DFT results

crystal	space group	case	method	result
Si4C3Ge	Amm2, No. 38	-	r²SCAN	lattice constant a 3.202 Å; b-axis length 6.669 Å; c-axis lattice parameter 9.442 Å
MnFe2Si	Fm-3m	Pt substituting for Si, 1 in 8	GGA-PBEsol	lattice constant a 5.543 Å; mean dopant–neighbour distance over the 8 closest atoms 2.538 Å; per-atom volume change ΔV/V0 1.290 %
BaSn3O4	P-62c, No. 190	Sn-site Bi, 1 out of 12	r²SCAN	lattice constant a 7.722 Å; c-axis lattice parameter 6.043 Å; mean dopant–neighbour distance over the 3 closest atoms 2.262 Å; per-atom volume change ΔV/V0 0.046 %
Ti2Pt	I4/mmm, No. 139	Pt-site Co, 1 out of 9	r²SCAN	lattice constant a 3.126 Å; c-axis lattice parameter 9.630 Å; mean dopant–neighbour distance over the 8 closest atoms 2.678 Å; per-atom volume change ΔV/V0 -1.116 %
Rb5SrK2Zn4Ge4	Cm, No. 8	well-separated dopants	r²SCAN	lattice constant a 16.22 Å; b-axis length 11.88 Å; c-axis lattice parameter 10.78 Å; closest separation of the Sr atom pair 5.941 Å
Rh3Zn	I4/mmm, No. 139	Zn-site In, 1 out of 8	r²SCAN	lattice constant a 3.812 Å; c-axis lattice parameter 7.585 Å; mean dopant–neighbour distance over the 12 closest atoms 2.737 Å; per-atom volume change ΔV/V0 1.407 %
IrPt4Ni5	P4/mmm	-	r²SCAN	lattice constant a 2.694 Å; c-axis lattice parameter 17.93 Å; density ρ 16.16 g cm⁻³; avg. NN distance rNN 2.605 Å; smallest interatomic separation 2.582 Å
Ag2GeS3	Cm, No. 8	-	HSE	lattice constant a 7.069 Å; b-axis length 11.96 Å; c-axis lattice parameter 6.443 Å
Sc4C2SSe	P-6m2, No. 187	C-site P, 1 out of 8	r²SCAN	lattice constant a 3.517 Å; c-axis lattice parameter 12.14 Å; mean dopant–neighbour distance over the 6 closest atoms 2.515 Å; per-atom volume change ΔV/V0 2.535 %
Ti2C	I41/amd	Sn substituting for Ti, 1 in 16	GGA-PBEsol	lattice constant a 6.067 Å; c-axis lattice parameter 8.573 Å; mean dopant–neighbour distance over the 3 closest atoms 2.362 Å; per-atom volume change ΔV/V0 1.025 %
MgMoPt6	P4/mmm	-	r²SCAN	lattice constant a 3.932 Å; c-axis lattice parameter 7.872 Å
SrYPb6	Fm-3m, No. 225	-	r²SCAN	lattice constant a 9.855 Å
HfPt8	C2/m	-	GGA-PBEsol	lattice constant a 9.254 Å; b-axis length 8.387 Å; c-axis lattice parameter 3.943 Å; density ρ 20.85 g cm⁻³; avg. NN distance rNN 2.773 Å; mean bond length at the Hf site for 12-fold coordination 2.778 Å
Pd8ZnIn2	-	(110)-cut slab, thickness ≈ 12 Å, indices referred to the ordered cell	GGA-PBEsol	lattice constant a 6.174 Å; b-axis length 7.270 Å; avg. NN distance rNN 2.651 Å; vertical distance between the top and bottom atoms 10.93 Å
YSi3	I4/mmm, No. 139	Y-site Hf (site 1 of 2), 25% Hf-doped	r²SCAN	lattice constant a 7.225 Å; c-axis lattice parameter 10.48 Å; mean dopant–neighbour distance over the 12 closest atoms 2.910 Å; per-atom volume change ΔV/V0 -3.243 %
Nb2RuAl3	P63/mmc, No. 194	-	r²SCAN	lattice constant a 5.177 Å; c-axis lattice parameter 7.988 Å; density ρ 6.588 g cm⁻³; avg. NN distance rNN 2.621 Å; smallest interatomic separation 2.505 Å